First-principles data

r2SCAN+rVV10//rev-vdW-DF2 gives W(110) with adsorbed CH₃CH₂I (remark: the same calculation in rev-vdW-DF2 missed its lab check on binding energies) a harmonic free energy of adsorption at 10 Pa (200 °C) of -0.35 eV, a harmonic free energy of adsorption at 10 Pa (300 °C) of -0.11 eV and a harmonic free energy of adsorption at 10 Pa (400 °C) of 0.13 eV. a collision-limit estimate on r2SCAN-D4//PBE0-D3(BJ) gives the gas-phase reaction GeH3(SiH3) → GeH2(SiH3) + H (remark: not checked against measurements) a log10 of an upper bound on the high-pressure rate constant in s⁻¹ (200 °C) of -19.3, a log10 of an upper bound on the high-pressure rate constant in s⁻¹ (300 °C) of -12.9 and a log10 of an upper bound on the high-pressure rate constant in s⁻¹ (400 °C) of -8.4. r2SCAN ΔSCF predicts that Zr on Si's site in diamond cubic Si (Fd-3m) (charge 0, atom: Si with 4 Si at 2.36 to 2.38 Å, 3.7 Å from the defect) (remark: such values missed their lab check; one k-point can split like atoms by about 0.3 eV; the frozen core may make Si's shifts 10 to 20% too large) has a core-level Si 2p binding-energy shift (relative to the perfect crystal) of 0.16 eV, an initial-state part of the Si 2p shift (relative to the perfect crystal) of 0.20 eV and a final-state (screening) part of the Si 2p shift (relative to the perfect crystal) of -0.04 eV. r2SCAN+rVV10 gives a slab model of the monoclinic HfO₂ (110) surface (P21/c, free-standing, 8 cation layers) (3 HCl(ads) per side per cell, cell area 38 Å²) (remark: not checked against measurements; some molecules are loosely bound and turn easily; sensitive to the arrangement of H) a change from the bulk in the spacing between cation layers 1 and 2 (counted from the face with the higher vacuum level) of 6.2 %, a change from the bulk in the spacing between cation layers 2 and 3 (counted from the face with the higher vacuum level) of -3.0 %, a change from the bulk in the spacing between cation layers 3 and 4 (counted from the face with the higher vacuum level) of 2.9 %, a change from the bulk in the spacing between cation layers 4 and 5 (counted from the face with the higher vacuum level) of -1.1 %, a change from the bulk in the spacing between cation layers 5 and 6 (counted from the face with the higher vacuum level) of 1.9 % and a change from the bulk in the spacing between cation layers 6 and 7 (counted from the face with the higher vacuum level) of -1.7 %.